According to PBEsol on r2SCAN geometries, Ta_Mo in orthorhombic Mo₂C (space group Pbcn) (rich limits set by the pure elements or spontaneous vacancies, ignoring other compounds) (remark: not checked against measurements) has a dissolution energy of Ta from bulk Ta (Mo-rich) of -0.76 eV and a dissolution energy of Ta from bulk Ta (C-rich) of -1.07 eV. According to optB86b-vdW on r2SCAN geometries, Fe_V in hexagonal AlV₂C (space group P6₃/mmc) (remark: not checked against measurements) has a Fe impurity formation energy, referenced to bulk Fe and bulk V of 1.32 eV. According to r²SCAN, an extra La atom in amorphous Mo2C (relaxed from the largest voids, mean over sites) (remark: not checked against measurements; a learned potential made the glass) has a solution energy with bulk lanthanum as the reference state of 1.76 eV. According to r²SCAN, ruthenium interstitial in amorphous MgAl₂O₄ (charge 0, mean over cells' lowest sites) (remark: not checked against measurements; a learned potential made the glass) has a solution energy with bulk ruthenium as the reference state of 4.35 eV and a solution energy (atomic Ru reference) of -1.92 eV. At the DD-PBE0 on r2SCAN geometries level, rhodium interstitial in amorphous GeSe₂ (charge +3, Fermi level at mid-gap, mean over cells' lowest sites) (remark: not checked against measurements; a learned potential made the glass; the guest binds to a flaw of the glass in some cells; the glass settled further in some cells) shows a solution energy (atomic Rh reference) of -2.88 eV. According to RPBE on r2SCAN geometries, Li_Ir in cubic AlIr (space group Pm-3m) (remark: not checked against measurements; may not be converged with the cell's size) has a Li impurity formation energy, referenced to bulk Li and bulk Ir of 0.53 eV. According to r²SCAN, Zn_Al in hexagonal AlTi₂N (space group P6₃/mmc) (remark: not checked against measurements) has a Zn impurity formation energy, referenced to bulk Zn and bulk Al of 0.58 eV. At the r²SCAN level, rhenium interstitial in amorphous Ta₃₆Si₁₄N₅₀ (relaxed from the largest voids, mean over sites) (remark: not checked against measurements; a learned potential made the glass; the glass settled further at some sites; an estimate, as the glass settled further at some sites) shows a solution energy with bulk rhenium as the reference state of 1.14 eV. According to r²SCAN, Irᵢ in hexagonal TaN (space group P-6m2) (remark: not checked against measurements; it pushes an atom of N off its site) has an E_sol(Ir) vs. bulk Ir of 12.49 eV. According to r²SCAN, F bound to the Si vacancy in orthorhombic IrSi (space group Pnma) (F next to 4 Ir, including the vacancy's formation, F taken from HF with release of H2, removed Si referred to the pure element) (remark: not checked against measurements) has a solution energy E_sol excluding zero-point energy of 4.60 eV and a zero-point-corrected energy of solution ΔE_sol of 4.52 eV. According to r²SCAN, K_Nb in tetragonal Al₃Nb (space group I4/mmm) (remark: not checked against measurements) has a K impurity formation energy, referenced to bulk K and bulk Nb of 5.86 eV. According to optB86b-vdW on r2SCAN geometries, Si_V in hexagonal VN (space group P-6m2) (rich limits set by the pure elements or spontaneous vacancies, ignoring other compounds) (remark: not checked against measurements) has a dissolution energy of Si from bulk Si (V-rich) of 3.78 eV and a dissolution energy of Si from bulk Si (N-rich) of 1.05 eV. At the optB86b-vdW on r2SCAN geometries level, Mo_Pd in hexagonal Pd₂Si (space group P-62m) (the lowest of the inequivalent sites, rich limits set by the pure elements or spontaneous vacancies, ignoring other compounds) (remark: not checked against measurements) shows a dissolution energy of Mo from bulk Mo (Pd-rich) of 1.75 eV and a dissolution energy of Mo from bulk Mo (Si-rich) of 0.74 eV. According to PBEsol on rescaled r2SCAN geometries, interstitial C in Ta5N6 (space group P63/mcm) (most stable site, C takes a site of N and pushes that atom out, C next to 1 N, host N displaced off the lattice sites, C taken from CH4 with release of H2) (remark: not checked against measurements; the real crystal is probably full of vacancies, unlike this ideal one) has a solution energy E_sol excluding zero-point energy of 5.22 eV and an energy of dissolution (r2SCAN ZPVE included) of 4.70 eV. At the r²SCAN level, an extra Mg atom in amorphous Cu50Zr50 (relaxed from the largest voids, mean over sites) (remark: not checked against measurements; a learned potential made the glass) shows a solution energy with bulk magnesium as the reference state of 0.82 eV and a saddle-point solution energy of the lowest-barrier hop vs. bulk Mg of 1.55 eV. According to PBEsol on r2SCAN geometries, Nb_Mo in tetragonal MoSi₂ (space group I4/mmm) (rich limits set by the pure elements or spontaneous vacancies, ignoring other compounds) (remark: not checked against measurements; may not be converged with the cell's size) has a dissolution energy of Nb from bulk Nb (Mo-rich) of 0.14 eV and a dissolution energy of Nb from bulk Nb (Si-rich) of -1.67 eV.